Calculated properties

Compound  Symmetry  System  Theory  Result
Nb16Co16GaGe15  P-42m  -  DFT (PBEsol)  mass density 8.28 g cm⁻³; energy relative to the most stable decomposition products 11 meV per atom; Fermi-level density of states 0.31 per eV per atom
chalcopyrite CuInS2  I-42d  -  r²SCAN+rVV10  net magnetic moment μ 0.0 Bohr magnetons per atom
delafossite silver aluminate  R-3m  neutral O monovacancy  hybrid DFT (HSE06)  total magnetic moment change ΔM upon vacancy formation 0.00 μ_B
BaSr3Te2Se2  R3m  -  hybrid DFT (HSE06)  calculated electronic band gap 2.5 eV
triclinic KIn3CrMo11S12  P1  -  r²SCAN+rVV10  cell volume per atom 20 Å³/atom
monoclinic Zr3WReOsSi3  Pm  (11-2) surface  DFT (r2SCAN)  surface energy per unit area 2.5 J/m^2
Ta6Au7C4  R3m  -  DFT (r2SCAN)  mass density 16.56 g cm⁻³; energy relative to the most stable decomposition products 3 meV per atom; cohesion energy 6.42 eV per atom; Fermi-level density of states 0.36 per eV per atom
hexagonal CaHgO2  P6_3/mmc  -  hybrid DFT (HSE06)  calculated min. direct gap 3.96 eV